DFT results

formula	space group	case	theory	calculated E_gap [eV]	experimental value
MnFe6Pd	P4/mmm	-	DFT-PBE	0.00	-
CNb2	P-3m1	+0.75% strain applied along the [11-20] axis	DFT-PBEsol	0.00	unstrained NbC0.5 (alloy, orthorhombic): band gap 0 eV (a metal, no gap)
InNa3S2	Pmmm	-	HSEsol	0.00	-
Ag3NbS4	P-43m	-	DFT-HSE06	2.49	-